Within vdW-DF2, Ru(EtCp)2 adsorbed on bare RuAl(110) (coverage 1.00 per nm², intact) (remark: the same calculation in r2SCAN+rVV10 missed its lab check; partly dissociated, with a bond stretched by over 18%; at best metastable, as a reacted form is lower in r2SCAN+rVV10) is found to have an adsorption energy E_ads (negative = exothermic) of -0.15 eV. Within ωB97M-V//r²SCAN+rVV10, SiF₂-adsorbed α-cristobalite SiO₂ (101) surface, 4.9 single silanol groups/nm² (coverage 0.61 per nm², intact) (remark: the same calculation in r2SCAN+rVV10 missed its lab check; at best metastable, as a reacted form is lower in r2SCAN+rVV10) is found to have an adsorption energy E_ads (negative = exothermic) of -0.72 eV. Within HSE06-D3//r²SCAN+rVV10, CHF₃ at the β-Si₃N₄(0001) surface with F and NH densities of 6.0 and 6.0 per nm² (coverage 0.67 per nm², intact) (remark: not checked against measurements) is found to have an adsorption energy E_ads (negative = exothermic) of -0.23 eV. MoO₂ on Si-terminated h-MoSi₂(101̄1) was studied in optB88-vdW//rev-vdW-DF2 (remark: the same calculation in rev-vdW-DF2 missed its lab check), where its E_ads (negative if bound) equals -6.05 eV and its formation energy relative to Mo(s), H₂O(g) and H₂(g) equals -2.07 eV. SiMe3(NMe2) adsorbed on fluorinated monoclinic HfO2(001), with 7.6 bridging F per nm² (coverage 0.95 per nm², intact) was studied in RPA@PBEsol//r²SCAN+rVV10 (remark: not checked against measurements; one of several forms of this termination; the surface is metastable, as it has a lower form), where its adsorption energy E_ads (negative = exothermic) equals -1.14 eV. Within RPA@PBEsol//r²SCAN+rVV10, SiCl₄ on O-terminated TiN(111), with 1 ML O in the next-layer N sites and 1/3 of the O atoms capped by H (coverage 1.08 per nm², intact) (remark: not checked against measurements; an idealized termination) is found to have an adsorption energy E_ads (negative = exothermic) of -0.44 eV. Within ωB97M-V//r²SCAN+rVV10, SiF₄ adsorbed on single-layer MoS₂ without a substrate (coverage 0.72 per nm², intact) (remark: not checked against measurements) is found to have an adsorption energy E_ads (negative = exothermic) of -0.27 eV. Within rev-vdW-DF2//r²SCAN+rVV10, N₂O adsorbed on hydroxylated β-Ga₂O₃(010) with 5.8 terminal OH and 5.8 bridging OH per nm² (coverage 0.73 per nm², intact) (remark: not checked against measurements) is found to have an adsorption energy E_ads (negative = exothermic) of -0.28 eV. Cu(111) with adsorbed CF₄ and no other surface species or termination layer (coverage 1.14 per nm², intact) was studied in vdW-DF2 (remark: the same calculation in r2SCAN+rVV10 missed its lab check), where its adsorption energy E_ads (negative = exothermic) equals -0.16 eV. WF6 adsorbed on fluorinated bixbyite Y2O3(111), with 3.1 bridging F per nm² (coverage 0.52 per nm², intact) was studied in HSE06-D3//r²SCAN+rVV10 (remark: not checked against measurements), where its adsorption energy E_ads (negative = exothermic) equals -2.79 eV. Within r²SCAN+rVV10//rev-vdW-DF2, SiH3CH3 adsorbed on Si-terminated IrSi(011) (axes b < a < c) precovered with 3.2 (Cp) per nm² (1.57 nm² cell) (remark: the same calculation in rev-vdW-DF2 missed its lab check on clean surfaces) is found to have an E_ads (negative if bound) of -0.32 eV. AlHF₂ adsorbed on the Al/Ni-terminated NiAl(110) surface was studied in RPBE//rev-vdW-DF2 (remark: the same calculation in rev-vdW-DF2 missed its lab check), where its E_ads (negative if bound) equals -1.32 eV and its formation energy relative to Al(s), HF(g) and H₂(g) equals -3.40 eV. Within optB88-vdW//rev-vdW-DF2, NH3 adsorbed on Si-terminated HfSi(210) (axes b < c < a) (remark: the same calculation in rev-vdW-DF2 missed its lab check) is found to have an E_ads (negative if bound) of -1.32 eV. Within r²SCAN+rVV10//rev-vdW-DF2, Al(hfac)(CH3)2 adsorbed on Rh(111) (hfac: hexafluoroacetylacetonate) (remark: the same calculation in rev-vdW-DF2 missed its lab check; a bond is so stretched that an adsorbate may be little more than its pieces; some starts fell apart, so it may be short-lived; the slab's lower magnetic state isn't used) is found to have an E_ads (negative if bound) of -3.40 eV and a formation energy with Al(s), CH₄(g), H₂O(g), HF(g) and H₂(g) as reference species of 6.57 eV. Within rev-vdW-DF2, Co(0001) with adsorbed NbCl₅ and no other surface species or termination layer (coverage 1.19 per nm², intact) (remark: the same calculation in r2SCAN+rVV10 missed its lab check) is found to have an adsorption energy E_ads (negative = exothermic) of -3.20 eV. SiO* on Mo(111) was studied in r²SCAN+rVV10//rev-vdW-DF2 (remark: the same calculation in rev-vdW-DF2 missed its lab check), where its E_ads (negative if bound) equals -4.70 eV and its formation energy E_f with respect to gaseous H₂O, SiH₄ and H₂ equals -2.95 eV.